r2SCAN predicts that ScIrPdSn in F-43m, #216 has a number of electrons in occupied 5s states per Sn atom of 1.3, a tin 5s band centre (filled states only, Fermi level at zero) of -8.67 eV, a number of electrons in occupied 5p states per Sn atom of 2.9 and a tin 5p band centre (filled states only, Fermi level at zero) of -4.17 eV.
r2SCAN predicts that Sr4Ga2O7 in P21/c, #14 has a bulk modulus B of 75 GPa.
r2SCAN predicts that Ca2Pd9Sn3 in Cmcm, #63 has a number of electrons in occupied 4d states per Pd atom of 9.4, a palladium 4d band centre (filled states only, Fermi level at zero) of -2.92 eV, a number of electrons in occupied 5s states per Sn atom of 1.4, a tin 5s band centre (filled states only, Fermi level at zero) of -8.12 eV, a number of electrons in occupied 5p states per Sn atom of 2.8 and a tin 5p band centre (filled states only, Fermi level at zero) of -3.62 eV.
r2SCAN gives TiNb4Sn in Cmmm, #65 a slope of ln(magnetic moment) vs. ln(volume) of 4.02 and a B of 156 GPa.
r2SCAN+U predicts that Rb2KVF6 in C2/m has a number of electrons in occupied 4p states per Rb atom of 6.0, a centre of gravity of the occupied Rb 4p states with respect to the top of the valence band of -10.49 eV, a number of electrons in occupied 3p states per K atom of 6.0, a centre of gravity of the occupied K 3p states with respect to the top of the valence band of -12.64 eV, a number of electrons in occupied 3d states per V atom of 2.9 and a centre of gravity of the occupied V 3d states with respect to the top of the valence band of -2.38 eV.
r2SCAN gives Y3PdSi3 in C2/m, #12 an elastic tensor component C44 of 75.9 GPa, an elastic tensor component C55 of 62.7 GPa, an elastic tensor component C66 of 73.2 GPa, an elastic tensor component C15 of -2.7 GPa, an elastic tensor component C25 of 4.1 GPa and an elastic tensor component C35 of 6.8 GPa.
r2SCAN predicts that Li2CoGeS4 in Pc, #7 has a Bader volume averaged over Li sites of 3.7 Å3, a Bader volume averaged over Co sites of 13.1 Å3, a Bader volume averaged over Ge sites of 13.0 Å3 and a Bader volume averaged over S sites of 31.3 Å3.
r2SCAN+rVV10 predicts that Y6GeSb3Se2 in C2/m, #12 has a formation energy of -1.61 eV per atom.